Computed values

InGaZnO4 in the amorphous phase, O atom (bonded to 2 In and 1 Ga; 3.01 Å from the defect) at an O vacancy holding two H (charge 0; as two H on metals; the missing O was bonded to 3 In and 1 Zn; nearest metals In at 1.8 Å, Zn at 2.0 Å, In at 2.2 Å, In at 2.6 Å and Ga at 3.5 Å) by LAK on r2SCAN geometries (remark: such values missed their lab check; a learned potential made the glass; includes a lasting rearrangement of the glass) → ¹⁷O quadrupole coupling C_Q (eQV_zz/h) 5.47 MHz